| formula | space group | theory | lowest optical phonon frequency [cm^-1] | negative-permittivity bandwidth in the 770–1250 cm⁻¹ range [cm^-1] |
|---|---|---|---|---|
| Ca3InN3 | P6_3/m | DFT (r2SCAN) | 71 | 0 |